First-principles data

| formula | symmetry | method | total (electronic + ionic) dielectric constant |
|---|---|---|---|
| Ba<sub>2</sub>SeH<sub>2</sub> | I4/mmm, tetragonal | PBEsol | 13.2 |